TiTaGeSi3 (C2)
functional: PBE
lattice constant a: 4.872 Å
cell parameter along the b axis: 8.432 Å
unit-cell parameter c: 4.973 Å
mass density: 7.176 g cm⁻³
average nearest-neighbor distance: 2.570 Å
conventional-cell β: 119.1 degrees

HfZrGe2O8 (I-4), -3% biaxial strain in the (001) plane
functional: PBE
lattice constant a: 4.752 Å
unit-cell parameter c: 10.95 Å
mass density: 7.292 g cm⁻³
average nearest-neighbor distance: 1.825 Å
d_min(Zr–first shell): 2.099 Å
longest Zr–neighbour distance in the first coordination sphere: 2.313 Å

MgCdFeF6 (C2/c)
functional: PBE+U
lattice constant a: 5.335 Å
cell parameter along the b axis: 9.366 Å
unit-cell parameter c: 9.592 Å
conventional-cell β: 90.30 degrees

TiHfCN (R3m), +2.4% uniaxial strain along [0001]
functional: PBE
lattice constant a: 3.139 Å
unit-cell parameter c: 15.77 Å
mass density: 9.345 g cm⁻³
average nearest-neighbor distance: 2.217 Å
d_min(Ti–first shell): 2.184 Å
longest Ti–neighbour distance in the first coordination sphere: 2.234 Å

NiPtZr2 (Amm2, no. 38), biaxially strained by +1.5% in the (001) plane
functional: PBEsol
lattice constant a: 4.198 Å
cell parameter along the b axis: 3.421 Å
unit-cell parameter c: 9.929 Å
mass density: 10.16 g cm⁻³
average nearest-neighbor distance: 2.693 Å
d_min(Ni–first shell): 2.655 Å

InN2Y (P4/nmm, no. 129)
functional: PBE
lattice constant a: 3.443 Å
unit-cell parameter c: 9.418 Å
mass density: 6.891 g cm⁻³
average nearest-neighbor distance: 2.307 Å
d_min(N–first shell): 2.244 Å
longest N–neighbour distance in the first coordination sphere: 2.436 Å

BaSrZr2O6 (R3m), +2.25% biaxial strain in the (0001) plane
functional: PBEsol
lattice constant a: 6.010 Å
unit-cell parameter c: 14.18 Å
mass density: 5.653 g cm⁻³
average nearest-neighbor distance: 2.232 Å
d_min(Zr–first shell): 2.082 Å
longest Zr–neighbour distance in the first coordination sphere: 2.118 Å

AsGa3O12P2 (C2, no. 5), biaxially strained by +0.8% in the (100) plane
functional: r2SCAN
lattice constant a: 8.574 Å
cell parameter along the b axis: 4.935 Å
unit-cell parameter c: 11.29 Å
mass density: 3.740 g cm⁻³
average nearest-neighbor distance: 1.624 Å
d_min(O–first shell): 1.533 Å

CCrNbSi (R3m, no. 160)
functional: PBEsol
lattice constant a: 2.969 Å
unit-cell parameter c: 19.16 Å
mass density: 6.300 g cm⁻³
average nearest-neighbor distance: 2.163 Å
d_min(Nb–first shell): 2.167 Å
longest Nb–neighbour distance in the first coordination sphere: 2.167 Å

Pb2SSe (C2/m)
functional: PBE
lattice constant a: 28.31 Å
cell parameter along the b axis: 4.316 Å
unit-cell parameter c: 7.476 Å
mass density: 7.673 g cm⁻³
average nearest-neighbor distance: 3.028 Å
conventional-cell β: 95.06 degrees

VW3Ge4Si4 (Imm2)
functional: PBE
lattice constant a: 4.624 Å
cell parameter along the b axis: 9.250 Å
unit-cell parameter c: 8.078 Å
mass density: 9.664 g cm⁻³
average nearest-neighbor distance: 2.629 Å
d_min(W–first shell): 2.639 Å

InTe (P6_3/mmc, no. 194), biaxially strained by -2.4% in the (0001) plane
functional: PBE+D3(BJ)
lattice constant a: 4.209 Å
unit-cell parameter c: 17.77 Å
mass density: 5.906 g cm⁻³
average nearest-neighbor distance: 2.807 Å
d_min(Te–first shell): 2.837 Å
longest Te–neighbour distance in the first coordination sphere: 2.837 Å
measured: unstrained InTe (I4/mcm): density = 6.29 g/cm³ (298 K)